{"formula": "ordered Sc₀.₅In₀.₅N", "sg": "P3m1, no. 156", "xc": "GGA-PBEsol", "conduction-band effective mass [m0]": 0.20}
{"formula": "CsRbBa2Cl6", "sg": "P4/mmm", "xc": "GGA-PBE", "conduction-band effective mass [m0]": 0.49}
{"formula": "nickel monoxide", "sg": "R-3m, no. 166", "case": "+1.2% uniaxial strain parallel to [0001]", "xc": "GGA-PBEsol", "remark": "doubtful: the k-points may have missed a band edge, or a crossing of bands", "conduction-band effective mass [m0]": 0.90}
{"formula": "ordered SnZr₀.₅Ti₀.₅O₃", "sg": "R3m, no. 160", "xc": "GGA-PBE", "conduction-band effective mass [m0]": 1.41}